First-principles data

Sr2Pd4BiAsP2 (space group Amm2) by DFT-PBEsol -> mean distance from Bi to its 5 nearest neighbours 2.787 Å